With B3LYP-D4/C-PCM, we obtain for the third transition state in the aqueous cleavage of the Si-N bond of SiF3-NHBH2 (a cluster model of SiBN) by F⁻ (3 further explicit waters, etchant at 1 mol/L, associative path; at this point: Si-N breaks and 3 H transfers) a r(Si–N_leaving) of 1.921 angstrom and a magnitude of the imaginary wavenumber of 547 cm-1. Calculations on the second transition state in the aqueous cleavage of the Si-N bond of SiF2-NH in the ring SiF2NH(SiH2NH) (a cluster model of silicon nitride) by HF (3 further explicit waters, etchant at 1 mol/L, associative path; at this point: 2 H transfers) with B3LYP-D4/C-PCM yield a r(Si–N_leaving) of 1.787 angstrom and a magnitude of the imaginary wavenumber of 505 cm-1. Calculations on TS2 (Si–N hydrolysis assisted by NH3, Si nitride model cluster Si(NH2)F2-NHSiH3, aqueous phase) (3 further explicit waters, etchant at 1 mol/L, associative path; at this point: H transfer) with B3LYP-D4/C-PCM yield a r(Si–N_leaving) of 1.723 angstrom and a magnitude of the imaginary wavenumber of 1064 cm-1. With B3LYP-D4/C-PCM, we obtain for the second transition state in the aqueous cleavage of the Si-N bond of SiF3-NHBH2 (a cluster model of SiBN) by water (3 further explicit waters, in pure water, associative path; at this point: 3 H transfers) a r(Si–N_leaving) of 1.836 angstrom and a magnitude of the imaginary wavenumber of 961 cm-1. With B3LYP-D4/C-PCM, we obtain for the third transition state in the aqueous cleavage of the Si-N bond of SiCl(OH)2-NHSiH3 (a cluster model of nitride with leftover Cl) by OH⁻ with N(CH3)4⁺ (3 further explicit waters, etchant at 1 mol/L, its parts already together, associative path; at this point: Si-N breaks) a r(Si–N_leaving) of 2.352 angstrom and a magnitude of the imaginary wavenumber of 177 cm-1. Calculations on the fifth intermediate in the aqueous cleavage of the Si-N bond of Si(OSiH3)2(NH2)-NHSiH3 (a cluster model of silicon oxynitride) by F⁻ with NH4⁺ (3 further explicit waters, etchant at 1 mol/L, its parts already together, associative path; at this point: adduct) with B3LYP-D4/C-PCM yield a r(Si–N_leaving) of 1.962 angstrom, a new-bond length d(Si–F) of 1.737 angstrom and an entering group–reaction centre–leaving group bond angle of 89 degrees. With ωB97X-D3(BJ), we obtain for the post-reaction adduct of the vapor-phase silylation Al(N(CH3)2)3 + Si2H6 → Al(N(CH3)2)2(SiH3) + SiH3N(CH3)2 (2S+1 = 1) a r(Si–N) for the bond made in the reaction of 1.85 angstrom and a Mayer bond order of the Si–N bond formed in the reaction of 0.78. Calculations on the exit-channel complex of the protolysis SiH3N(CH3)2(g) + CH3C(O)OH(g) → SiH3OC(CH3)(O)(g) + HN(CH3)2(g) (2S+1 = 1) with ωB97X-D3(BJ) yield a length of the Si–N bond that is cleaved in the reaction of 2.23 angstrom, a bond order (Mayer) of the Si–N bond broken on going from reactants to products of 0.34, a length of the H–O bond that is cleaved in the reaction of 4.54 angstrom, a bond order (Mayer) of the H–O bond broken on going from reactants to products of 0.00, a r(Si–O) for the bond made in the reaction of 1.75 angstrom and a Mayer bond order of the Si–O bond formed in the reaction of 0.88. Calculations on the second transition state for Si-N bond cleavage in the silicon nitride cluster model SiF3-N(SiH3)2 by H3PO4 in water (2 further explicit waters, etchant at 1 mol/L, associative path; at this point: H transfer) with B3LYP-D4/C-PCM yield a r(Si–N_leaving) of 1.729 angstrom and a magnitude of the imaginary wavenumber of 492 cm-1.